First-principles data

formula & space group & method & hole conductivity effective mass (directional harmonic mean) [m_e] & VRH shear modulus G [GPa] & E$_{VRH}$ [GPa] & highest zone-center phonon frequency of the computed cell [1/cm] & enthalpy of mixing ΔH$_{mix}$ from the F-43m end members ZrC and SnC [meV atom⁻¹] \\
\hline
ZrSn3C4 & P-43m & GGA-PBEsol & 0.713 & 62.00 & 161.6 & 692.7 & 74.28 \\